Computed values

When monoclinic Ir₃Al₅ [P2/m, no. 10] is calculated with r2SCAN, the average distance from the Ir site to its 12 nearest neighbors is 2.746 Å.
We ran r2SCAN on monoclinic VIr₂Ni₂ [C2/m, no. 12] and found that its average distance from the Ir site to its 12 nearest neighbors is 2.611 Å.
When Ir3Ni2 [C2/m] is calculated with r2SCAN, the average distance from the Ir site to its 12 nearest neighbors is 2.628 Å.